First-principles data

Compound, Space group, Theory, Energy of mixing from Pb2SSe and Sn2SSe in the C2/m structure [meV/atom]
Sn₃PbS₂Se₂, "C2/m, monoclinic", r2SCAN, 2.200